Computed values

Neutral antisite carbon on the silicon sublattice (C_Si) in V10Si6C in #162 (34-atom host supercell, chemical potentials taken from the elemental phases) was studied in PET-OMAD-S (machine-learned potential), where its ΔEf equals 2.0 eV.
A neutral Sr vacancy (10-fold site) in SrRuO3 in C2221 (40-atom cell, from the pure elements) was studied in r2SCAN, where its ΔEf equals 6.4 eV.
Within HSE06, a neutral sulfur vacancy (VS) (site 3 of 5) in In2S5 in #9 (28-atom supercell, In-rich conditions) (remark: doubtful: this method may have relaxed the cell to another structure than the given one) is found to have a ΔEf of 0.1 eV.
A neutral H interstitial in LaNi6Si4 in P-6m2 (33-atom cell, from the pure elements) was studied in MACE-MPA-0 (machine-learned potential), where its ΔEf equals 0.4 eV.
A neutral titanium vacancy (VTi) (next to 4 Al and 8 Ti) in Ti4CuAl in #123 (24-atom host supercell, chemical potentials taken from the elemental phases) was studied in r2SCAN+rVV10 (remark: doubtful: it includes the strain energy of another functional's geometry), where its ΔEf equals 2.5 eV.
Neutral antisite iridium on the zinc sublattice (IrZn) (next to 4 Ir and 8 Zn) in IrAu2Zn5 in #12 (32-atom host supercell, chemical potentials taken from the elemental phases) was studied in PBEsol, where its ΔEf equals -0.1 eV.
Within PBEsol, neutral antisite hafnium on the vanadium sublattice (Hf_V) in HfTiV8Si6 in #5 (32-atom host supercell, chemical potentials taken from the elemental phases) is found to have a ΔEf of 0.3 eV.
Neutral interstitial selenium (Se_i) in Ag3VSe4 in #215 (32-atom host supercell, chemical potentials taken from the elemental phases) was studied in OFR2 (remark: doubtful: it includes the strain energy of another functional's geometry), where its ΔEf equals 1.2 eV.
Within r2SCAN+D3(BJ), neutral antisite lutetium on the scandium sublattice (LuSc) in a sheet of LuScS2Br2 (36-atom host supercell, chemical potentials taken from the elemental phases) (remark: doubtful: it includes the strain energy of another functional's geometry) is found to have a ΔEf of -0.4 eV.
Within r2SCAN+SOC, a neutral Mg-on-Au antisite in Mg3Pt2Au in P4/mmm (54-atom cell, from the pure elements) (remark: doubtful: it includes the strain energy of another functional's geometry) is found to have a ΔEf of 0.8 eV.
Within PET-OMAD-S (machine-learned potential), a neutral gold vacancy (VAu) in LaIrAuAl5 in #44 (32-atom host supercell, chemical potentials taken from the elemental phases) is found to have a ΔEf of 1.9 eV.
Within PBEsol, a neutral Ge-on-Si antisite in Ba2CuGeSi2 in Fmmm (24-atom cell, from the pure elements) is found to have a ΔEf of -0.1 eV.
Neutral antisite yttrium on the zinc sublattice (YZn) in Y4AgZn in #123 (24-atom host supercell, chemical potentials taken from the elemental phases) was studied in r2SCAN, where its ΔEf equals 1.9 eV.
Within r2SCAN, neutral antisite copper on the indium sublattice (CuIn) in CuInSn in #129 (24-atom host supercell, chemical potentials taken from the elemental phases) is found to have a ΔEf of 0.9 eV.
Within MS-PBEl, a neutral gold vacancy (VAu) in La2AuAl7 in #99 (40-atom host supercell, chemical potentials taken from the elemental phases) (remark: doubtful: it includes the strain energy of another functional's geometry) is found to have a ΔEf of 2.6 eV.
Within LDA, neutral interstitial sulfur (S_i) in GeBi4S7 in #8 (36-atom host supercell, chemical potentials taken from the elemental phases) (remark: doubtful: it includes the strain energy of another functional's geometry) is found to have a ΔEf of 0.5 eV.
Within MACE-MPA-0 (machine-learned potential), neutral antisite aluminum on the scandium sublattice (AlSc) in Sc2Zn3Al in #194 (36-atom host supercell, chemical potentials taken from the elemental phases) is found to have a ΔEf of 0.9 eV.
Within PBEsol, a neutral strontium vacancy (VSr) in SrPdGe3 in #107 (25-atom host supercell, chemical potentials taken from the elemental phases) is found to have a ΔEf of 3.5 eV.
Neutral antisite copper on the cobalt sublattice (CuCo) in Nb2Co3Cu in #166 (24-atom host supercell, chemical potentials taken from the elemental phases) was studied in HSE06 (remark: doubtful: it includes the strain energy of another functional's geometry), where its ΔEf equals -0.2 eV.
Neutral antisite silicon on the germanium sublattice (SiGe) (site 2 of 5) in Ge5Si4C in #44 (50-atom host supercell, chemical potentials taken from the elemental phases) was studied in PET-MAD-S 1.6 (machine-learned potential), where its ΔEf equals -0.1 eV.
Within HSE06, a neutral Ru vacancy in Sc4RuCu2Zn in R-3m (32-atom cell, from the pure elements) (remark: doubtful: it includes the strain energy of another functional's geometry) is found to have a ΔEf of 2.3 eV.
Within SOGGA, neutral antisite copper on the nickel sublattice (CuNi) in CoNiCu2 in #160 (36-atom host supercell, chemical potentials taken from the elemental phases) (remark: doubtful: it includes the strain energy of another functional's geometry) is found to have a ΔEf of 0.2 eV.
A neutral molybdenum vacancy (VMo) in KFeMo2O8 in #147 (36-atom host supercell, chemical potentials taken from the elemental phases) was studied in r2SCAN (remark: doubtful: two programs disagree under PBEsol), where its ΔEf equals 11.4 eV.
Within PBEsol, a neutral Ru-on-Ir antisite (next to 4 Fe, 7 Ir and 1 Ru) in RuFeIr4 in Pmmm (36-atom cell, from the pure elements) is found to have a ΔEf of 0.1 eV.